Nd$_2$O$_2$(CO$_3$) (space group Cmcm), (100)-oriented surface by r2SCAN → surface energy 0.76 J m-2
NH$_3$ (space group P2$_1$2$_1$2$_1$) by r²SCAN+D4 → enthalpy of formation -0.35 eV atom⁻¹
In3AsS6 (space group P-1) by r²SCAN+rVV10 → bulk modulus K 42 GPa
Fe7PtN2 (space group Fm-3m), (110) surface by r2SCAN → surface energy 2.13 J m-2
ilmenite-type ZnGeO$_3$ by HSE06 → calculated minimum direct band gap 4.61 eV, calculated E$_g$ (with SOC) 4.42 eV
Mg2HgS3 (space group Fdd2) by Boltzmann equation in r²SCAN+rVV10 → max-to-min anisotropy ratio of the phonon thermal conductivity at room temperature from r²SCAN BTE calculations 1.06, vdW-corrected r2SCAN phonon thermal conductivity κ$_{ph}$ in the direction of poorest heat conduction at room temperature 1.60 W/mK, mean fractional phonon linewidth at room temperature from r²SCAN Boltzmann transport calculations 2.47 %, κ$_l$,avg (300 K, phonon BTE, r2SCAN) 1.65 W/mK
cubic CaF$_2$ by G0W0@r²SCAN, with spin-orbit coupling where it matters, at 300 K → G0W0 hole density-of-states effective mass 7.84 m_0
Cd$_2$Co$_3$O$_8$ (space group C2/m) by r2SCAN → bulk modulus K 168 GPa
Li$_2$Ga$_7$ (space group Cm) by r2SCAN → piezoelectric d coefficient for hydrostatic loading 1.7 pC/N, largest shear component of the piezoelectric tensor d$_{ij}$ 4.5 pC/N, largest squared coupling factor of the thickness-shear mode 0.3 %
LaNiCuSn$_2$ (space group P4/nmm) by r2SCAN → bulk modulus K 94 GPa
Sc$_2$AgSi$_2$ (space group P4/mbm) by r²SCAN+rVV10 → V/N 17.6 Å^3/atom
Cr$_2$Te$_3$ (space group P$\bar{3}$1c), (2$\bar{1}$$\bar{1}$2)-oriented surface by r2SCAN → work function φ 5.12 eV
CuCrSnS$_4$ (space group P4$_1$22), (101)-oriented surface by r2SCAN (remark: may be polar) → surface energy 0.67 J m-2
ZrS$_2$ (space group P$\bar{3}$m1) by r²SCAN+rVV10 → a-axis lattice thermal conductivity at room temperature (r2SCAN, phonon BTE) 16.69 W/mK, κ$_L$ along b at room temperature (r2SCAN, phonon BTE) 16.69 W/mK, c-axis κ$_{lat}$ at room temperature from first-principles Boltzmann transport (r²SCAN) 3.46 W/mK, Λ$_{50}$ at room temperature (phonon BTE, r2SCAN) 77.8 nm, lattice contribution to the thermal conductivity at room temperature (directional average, single isotope per element, r2SCAN + BTE) 12.45 W/mK, four-phonon contribution to the total scattering rate of heat-carrying phonons at room temperature (BTE, r2SCAN) 6.8 % [measured: thermal conductivity = 2.22 W/(m K)]
Al$_5$As$_3$S$_3$ (space group Pmm2) by an optimally tuned hybrid (PBE-based, with a spin-orbit correction) → calculated E$_g$^dir − E$_g$ (optimally tuned hybrid) 0.00 eV
double perovskite Sr$_2$ScTaO$_6$ (space group P2$_1$/c) by Boltzmann equation in r²SCAN → wave-like tunneling fraction of the lattice thermal conductivity at room temperature from the Boltzmann transport equation with r2SCAN 17.00 %, max-to-min anisotropy ratio of the phonon thermal conductivity at room temperature from r²SCAN BTE calculations 1.09, minimum principal component of κ$_{ph}$(300 K) from the BTE at the r²SCAN level 3.24 W/mK, mean fractional phonon linewidth at room temperature from r²SCAN Boltzmann transport calculations 2.90 %, isotropic average of the lattice thermal conductivity at room temperature at the r2SCAN level 3.37 W/mK